{"compound": "(11-20) ordered LaP0.5As0.5 surface", "space_group": "R-3m", "system": "4.3 Å film", "method": "vdW-DF-C09", "electron affinity (EA) [eV]": 2.48}
{"compound": "Ni3W2MoP3", "space_group": "Amm2", "method": "MACE-MPA-0 (machine-learned potential)", "average volume per atom [Å^3/atom]": 12.1}
{"compound": "AlZn3Ag4Ca2", "space_group": "P-4m2", "system": "neutral V(Zn) (5-fold site), 30-atom cell", "method": "r2SCAN", "mean outward displacement of first-shell atoms from the defect site [angstrom]": -0.067, "maximum host-atom displacement [angstrom]": 0.132}
{"compound": "(110) Cu3Ni surface", "space_group": "P4/mmm", "system": "8.8 Å film", "method": "r2SCAN", "surface energy [J/m2]": 1.98}
{"compound": "Pt2BaAs2", "space_group": "I4/mmm", "system": "neutral V(Ba), 30-atom cell", "method": "r2SCAN", "mean outward displacement of first-shell atoms from the defect site [angstrom]": -0.065, "maximum host-atom displacement [angstrom]": 0.246}
{"compound": "Ru2CaBa3O9", "space_group": "P-3m1", "system": "Cu(Ru), 16.7% Cu", "method": "PBEsol", "remark": "doubtful: the cells may be in different spin or electronic states, so their differences needn't come from the stated change", "near-Fermi-level density of states (DOS, window half-width ≈ 0.4 eV) [states/eV per atom]": 0.363}
{"compound": "TiS3", "space_group": "Cmcm", "system": "sheet, 3 layers", "method": "HSE06+D3", "electron affinity (EA) [eV]": 4.70}
{"compound": "CdPbI4", "space_group": "C2/m", "method": "r²SCAN+rVV10", "remark": "doubtful: it includes the strain energy of another functional's geometry", "formation energy from the elements [eV atom⁻¹]": -0.96}
{"compound": "CdK2SbH", "space_group": "P2_1/m", "method": "HSE06", "average volume per atom [Å^3/atom]": 29.4}
{"compound": "LaScC", "space_group": "Pmmn", "system": "Ba substituting for La, 1 in 12", "method": "r2SCAN", "near-Fermi-level density of states (DOS, window half-width ≈ 0.4 eV) [states/eV per atom]": 0.797}
{"compound": "(101) Sr4Ba3 surface", "space_group": "I4/mmm", "system": "14.2 Å film", "method": "r²SCAN+D4", "work function Φ [eV]": 2.45}
{"compound": "VCr2Mn3", "space_group": "P4/mmm", "system": "neutral Mn-on-V antisite, 24-atom cell, from the pure elements", "method": "PET-OMat-S (machine-learned potential)", "formation enthalpy [eV]": 0.71}
{"compound": "CaNb3O8", "space_group": "P1", "system": "Ti substituting for Nb (site 3 of 3), 1 in 9", "method": "PET-OMat-S (machine-learned potential)", "energy of substitution [eV]": -1.97}
{"compound": "Ba2Zn3In4Ga", "space_group": "C222", "system": "Ge substituting for In (site 2 of 3), 1 in 12", "method": "PBEsol", "unit-cell parameter a [angstrom]": 6.546, "lattice parameter b [angstrom]": 6.567, "c lattice constant [angstrom]": 11.36, "avg. dopant–NN distance (4 neighbors) [angstrom]": 2.671, "volumetric strain based on volume per atom [%]": -1.008}
{"compound": "TiP2O6F2", "space_group": "P-3", "system": "sheet, 2 layers", "method": "rVV10", "cleavage energy [J/m2]": 0.25}
{"compound": "(001) CuTaGe surface", "space_group": "Pnma", "system": "11.1 Å film", "method": "HSE12s+SOC", "calculated energy gap [eV]": 0.00}
{"compound": "Ir5ZrP", "space_group": "P4/mmm", "method": "LDA", "near-Fermi-level density of states (DOS, window half-width ≈ 0.4 eV) [states/eV per atom]": 0.612}
{"compound": "AuNb8", "space_group": "I4/mmm", "method": "optB88-vdW", "near-Fermi-level density of states (DOS, window half-width ≈ 0.2 eV) [states/eV per atom]": 0.887}
{"compound": "PtTeSe4", "space_group": "P-1", "system": "sheet, 1 layer", "method": "r²SCAN+D3(BJ)", "remark": "doubtful", "effective mass of electrons [m0]": 0.55}
{"compound": "(001) Ni6Ir2Mn surface", "space_group": "P-1", "system": "10.8 Å film", "method": "HSE06", "remark": "not the ground state; doubtful: it includes the strain energy of another functional's geometry", "surface energy [J/m2]": 1.88}
{"compound": "ordered Mg0.5Hg0.5S", "space_group": "Cm", "system": "Au(Mg) (site 2 of 2), 1 in 8", "method": "r²SCAN+D3(BJ)-ATM", "calculated HOMO-LUMO energy gap ΔEHL [eV]": 0.317}
{"compound": "CoMgIn3", "space_group": "Pm-3m", "method": "HSE06", "remark": "doubtful: the cell and its end members may not have kept one structure", "E_mix (ref. CoIn4 and CoMg4, both Pm-3m) [meV atom⁻¹]": -31.36}
{"compound": "Pd2Ca2Sr", "space_group": "P4/mbm", "method": "r2SCAN", "average volume per atom [Å^3/atom]": 26.7}
{"compound": "Bi4Sc3ZrCd4", "space_group": "I-42m", "method": "MACE-MPA-0 (machine-learned potential)", "vt (polycrystal) [km/s]": 1.572, "θD from elastic constants [K]": 176.4}
{"compound": "Ir2V6TiZr3", "space_group": "R3m", "method": "PET-MAD-S 1.6 (machine-learned potential)", "K0 [GPa]": 145}
{"compound": "GaIn4As2Sb3", "space_group": "Imm2", "method": "PET-OMat-S (machine-learned potential)", "remark": "without LO-TO splitting", "highest Γ-point phonon frequency [cm-1]": 207}
{"compound": "Cu4Pt6WMo", "space_group": "I4/mmm", "method": "optPBE-vdW", "near-Fermi-level density of states (DOS, window half-width ≈ 0.4 eV) [states/eV per atom]": 0.674, "E_mix (ref. MoPt3Cu2 and WPt3Cu2, both P4/mmm) [meV atom⁻¹]": -1.879}
{"compound": "Bi2NdLi3", "space_group": "P-3m1", "method": "PBEsol", "net spin moment [μB per atom]": 0.54}
{"compound": "(11-20) RuFrF6 surface", "space_group": "R-3m", "system": "8.1 Å film", "method": "HISS", "calculated energy gap [eV]": 5.01}
{"compound": "Pd13Si2", "space_group": "P-1", "system": "Bi(Si), 1 in 4", "method": "PBEsol", "energy of substitution [eV]": 1.83}
{"compound": "MoWTaSe6", "space_group": "Cm", "method": "r²SCAN+D3(BJ)", "near-Fermi-level density of states (DOS, window half-width ≈ 0.2 eV) [states/eV per atom]": 0.359}
{"compound": "Al4InN4Sb", "space_group": "I-4", "method": "PBEsol", "remark": "doubtful", "orientationally averaged effective hole mass (harmonic average) [m0]": 1.491}